First-principles data

When ilmenite-type CuVO3 [R-3] is calculated with an optimally tuned hybrid (PBE-based), the tuned percentage of short-range HF exchange is 17.1 % and the ⟨r²⟩ − ⟨r⟩² of the Wannier function used for tuning is 3.23 Å². When cubic ZnSc2S4 [Fd-3m, No. 227] is calculated with the study of doping limits (r2SCAN, against HSE06's band edges), the p-type Fermi-level pinning energy above the valence-band maximum is 0.27 eV and the upper limit of the Fermi level under n-type doping, measured down from the CBM is -0.91 eV. When the (0001) surface plane of 1T-tantalum(IV) sulfide is calculated with vdW-DF-cx, the surface energy γ is 0.22 J m-2. We ran HSEsol on tetragonal MgHg2Cd2Te5 [I-4m2, No. 119] and found that its atomic volume is 33.8 Å³/atom. We ran r2SCAN, for its lowest face on orthorhombic LaYCu3 [Cmcm, No. 63] and found that its surface energy γ is 0.62 J m-2 and its work function is 2.59 eV. We ran HSE06 on trigonal MnSnTeO6 [P321, No. 150] and found that its theoretical E_gap is 2.43 eV. We ran r2SCAN+rVV10 on cubic GdMn3V4O12 [Im-3, No. 204] and found that its theoretical E_gap is 0.00 eV. We ran r2SCAN+rVV10 on cubic caesium aluminate [Fd-3m, No. 227] and found that its CB to CB+1 separation ΔE at the CBM k-point is 1.16 eV, its minimum energy spacing between the highest and second-highest valence bands near the band edge is 0.00 eV, its m_h* along the lightest direction is 1.95 m₀, its hole effective mass in the heaviest direction is 1.95 m₀, its abs(E_v↑ − E_v↓) is 0.00 eV and its VB1–VB2 splitting at the VBM is 0.79 eV.